Calculated properties

| Compound | Case | Functional | Remark | Fermi-contact hyperfine coupling a for silicon-29 [MHz] | Anisotropic HF interaction constant b for ²⁹Si (defined by A∥ = a + 2b) [MHz] |
|---|---|---|---|---|---|
| c-elemental silicon | Fe interstitial, charge +1, spin 3/2, about C3v symmetry, nucleus: Si with 4 Si at 2.35 to 2.36 Å, 4.56 Å from the atom with the most spin, mean of 3 alike | hybrid DFT (HSE06) | the isotropic part lacks core polarization | -2.93 | -0.40 |